[r²SCAN+U] Bi2NiO6 (P42/mnm): density = 8.38 g/cm³, energy above competing phases = 13 meV/atom
[r2SCAN] Rh2ReTi3 (P4/mmm): density = 10.01 g/cm³, energy above competing phases = 6 meV/atom, cohesive energy = 6.18 eV/atom, states at Fermi level = 0.58 per eV per atom
[r2SCAN] BaSiP2 (I-42d): density = 3.82 g/cm³, energy above competing phases = 40 meV/atom, cohesive energy = 4.21 eV/atom
[optB86b-vdW] ditin trioxide (R-3): density = 5.53 g/cm³, energy above competing phases = 49 meV/atom
[r2SCAN] IrNbTa2 (Fm-3m): density = 16.12 g/cm³, energy above competing phases = 80 meV/atom, cohesive energy = 7.81 eV/atom, states at Fermi level = 0.28 per eV per atom
[r2SCAN] trititanium pentaoxide (Cmcm): density = 4.02 g/cm³, energy above competing phases = 5 meV/atom, states at Fermi level = 0.33 per eV per atom; vs measured: Ti3O5 (monoclinic, C2/m): density 4.24 g/cm³ (X-ray density)
[r²SCAN+rVV10] TiAg2Tl2S4 (I-42m): density = 5.20 g/cm³, energy above competing phases = 61 meV/atom, cohesive energy = 3.80 eV/atom
[PBEsol] NiAs-type PtSb (P63/mmc): density = 12.77 g/cm³, energy above competing phases = -5 meV/atom, states at Fermi level = 0.46 per eV per atom
[r²SCAN+rVV10] AgBaP (P63/mmc): density = 5.95 g/cm³, energy above competing phases = -62 meV/atom, cohesive energy = 3.87 eV/atom
[r2SCAN] BiSr2KF8 (I4/mmm): density = 4.90 g/cm³, energy above competing phases = 9 meV/atom, cohesive energy = 4.64 eV/atom
[r2SCAN] CaGeO3 perovskite (Pnma): density = 5.13 g/cm³, energy above competing phases = 60 meV/atom, cohesive energy = 5.34 eV/atom; vs measured: density 5.17 g/cm³ (perovskite)
[r2SCAN] lithium ditungstate (P-1): density = 6.03 g/cm³, energy above competing phases = -3 meV/atom, cohesive energy = 5.93 eV/atom
[r2SCAN] BiRhNa (P4/nmm): density = 8.04 g/cm³, energy above competing phases = 22 meV/atom, cohesive energy = 3.21 eV/atom, states at Fermi level = 0.73 per eV per atom
[r2SCAN] Ni8Mo (I4/mmm): density = 9.55 g/cm³, energy above competing phases = 28 meV/atom, cohesive energy = 4.76 eV/atom, states at Fermi level = 1.07 per eV per atom
[r²SCAN+rVV10] C40 CrSi2 (P6222): density = 5.19 g/cm³, energy above competing phases = 21 meV/atom, cohesive energy = 4.74 eV/atom; vs measured: density 5 g/cm³ (300 K)
[r²SCAN+rVV10] ordered Hg0.2Zn0.8Se (R3m): density = 6.02 g/cm³, energy above competing phases = 24 meV/atom, cohesive energy = 2.79 eV/atom
[r2SCAN] Na2GaBO4 (I-4), no spin: density = 3.74 g/cm³, cohesive energy = 5.02 eV/atom
[r2SCAN] AlCo4Ge3 (R3): density = 8.22 g/cm³, energy above competing phases = 54 meV/atom, cohesive energy = 4.43 eV/atom, states at Fermi level = 0.20 per eV per atom
[r2SCAN] Sr2CaP2O8 (R-3m): density = 4.18 g/cm³, energy above competing phases = 14 meV/atom, cohesive energy = 5.85 eV/atom
[r²SCAN+U+rVV10] NbMn2S6 (C2/m): density = 3.67 g/cm³, energy above competing phases = 153 meV/atom, states at Fermi level = 0.19 per eV per atom
[r²SCAN+rVV10] HgAg2SiTeSe3 (Cm): density = 6.36 g/cm³, energy above competing phases = 51 meV/atom, cohesive energy = 3.05 eV/atom
[r2SCAN] Ga3Ca4Ge (Pmm2): density = 3.55 g/cm³, energy above competing phases = 22 meV/atom, cohesive energy = 3.20 eV/atom, states at Fermi level = 0.50 per eV per atom
[r2SCAN] TaWMo (Fmm2): density = 15.55 g/cm³, energy above competing phases = 83 meV/atom, cohesive energy = 7.26 eV/atom, states at Fermi level = 0.45 per eV per atom
[r2SCAN] V4TaHf (F-43m): density = 10.03 g/cm³, energy above competing phases = 46 meV/atom, cohesive energy = 5.51 eV/atom, states at Fermi level = 1.48 per eV per atom
[r2SCAN] InAu2Th2 (P4/mbm): density = 12.57 g/cm³, energy above competing phases = -16 meV/atom, cohesive energy = 4.93 eV/atom, states at Fermi level = 0.70 per eV per atom
[r²SCAN+U] 1T-NiLi2O2: density = 4.18 g/cm³, energy above competing phases = 0 meV/atom
[r2SCAN] CaAl2O4 (P21/c): density = 3.01 g/cm³, energy above competing phases = 11 meV/atom, cohesive energy = 6.26 eV/atom; vs measured: density 2.98 g/cm³ (monoclinic, 298 K)
[r2SCAN] Ca3Pd2Pb2 (Pbcm): density = 6.92 g/cm³, energy above competing phases = -23 meV/atom, cohesive energy = 3.60 eV/atom, states at Fermi level = 0.40 per eV per atom
[r2SCAN] FeBeB (Cmcm): density = 5.24 g/cm³, energy above competing phases = 47 meV/atom, cohesive energy = 5.10 eV/atom, states at Fermi level = 0.26 per eV per atom
[r2SCAN] Na4SiO4 (P-1): density = 2.69 g/cm³, energy above competing phases = -71 meV/atom, cohesive energy = 4.54 eV/atom; vs measured: density 2.65 g/cm³
[r²SCAN+rVV10] tantalum(III) nitride (P-62m): density = 14.34 g/cm³, energy above competing phases = -112 meV/atom, cohesive energy = 8.00 eV/atom, states at Fermi level = 0.08 per eV per atom; vs measured: density 13800 kg/m³ (ε, hexagonal), cohesive energy 7.8 eV per atom (hexagonal, atomization enthalpy at 298 K, thermochemical cycle)
[r2SCAN] hexagonal Gd2O3 (P-3m1): density = 8.48 g/cm³, energy above competing phases = 30 meV/atom, cohesive energy = 7.00 eV/atom; vs measured: Gd2O3 (body-centred cubic, Ia-3): density 7.407 g/cm³ (288 K)